r2SCAN predicts that orthorhombic Ti$_4$RbGe$_4$Te$_4$ (space group Cmmm) has a shear modulus G of 26 GPa and a modulus of elasticity in tension of 64 GPa.
r2SCAN predicts that a (100)-oriented surface of orthorhombic FeCd$_3$Se$_4$ (space group Pmm2) has a surface formation energy of 0.36 J/m2.
r2SCAN gives FeNiSi4 (space group P4/mmm) a magnetization M of 0.00 Bohr magnetons per atom.
r²SCANh predicts that monoclinic lithium azide (LiN$_3$) (space group C2/m) has a theoretical E$_{gap}$ of 4.95 eV.